We ran r²SCAN on Ag₇Cu (100) (Cmmm, No. 65) (film 19.4 angstroms in thickness) and found that its calculated VBM–CBM gap is 0.00 eV. We ran HSE06 on a (010) film of Ba3Au4 (about 12 Å thick, with Cu for the outermost Au) and found that its calculated VBM–CBM gap is 0.00 eV. When HgZnTe₂ (110) (I-42d, No. 122) (film 8.9 angstroms in thickness) is calculated with HSE06, the calculated VBM–CBM gap is 1.85 eV. When the (101) surface of VAu3 (P4/nmm) (9.1 Å film) is calculated with r2SCAN+SOC, the calculated VBM–CBM gap is 0.00 eV.